Task: estimate the LDA result for As on the Si site (site 3 of 9) in trigonal ordered Sn0.25Si0.75 in P3m1 (1-in-27 replacement).
Answer: density of states within about 0.4 eV of the Fermi energy 0.188 states/eV per atom